HfTi2NbN4 [#99]; HSE03; density of states within about 0.4 eV of the Fermi level: 0.335 states/eV per atom
2H-VSe2 [P63/mmc], neutral Se interstitial, 24-atom cell; rVV10; density of states within about 0.4 eV of the Fermi level: 0.681 states/eV per atom; spin polarisation near the Fermi level: -1.78 %; net spin moment of the cell: 0.363 μB; largest spin moment on one atom: 0.184 μB
Fe3CoPtNi5 [#6]; r2SCAN; density of states within about 0.4 eV of the Fermi level: 0.685 states/eV per atom; spin polarisation near the Fermi level: -56.74 %; largest spin moment on one atom: 2.995 μB
Sc2Rh5GaB2 [#127], neutral boron-on-gallium antisite, supercell size: 40 atoms; PBEsol; density of states within about 0.4 eV of the Fermi level: 0.314 states/eV per atom
Ca2Ir3PdGe4 [#115], neutral interstitial germanium, supercell size: 30 atoms; PBEsol; density of states within about 0.4 eV of the Fermi level: 0.467 states/eV per atom
TaNb2C2 [#166], niobium-site molybdenum, 1 of 14 replaced; r2SCAN+SOC; density of states within about 0.4 eV of the Fermi level: 0.400 states/eV per atom
TaMnTe2 [#14]; LDA; density of states within about 0.4 eV of the Fermi level: 0.765 states/eV per atom
ZrCuAl2 [#123], aluminum-site zinc, 1 of 16 replaced; LDA; density of states within about 0.4 eV of the Fermi level: 0.431 states/eV per atom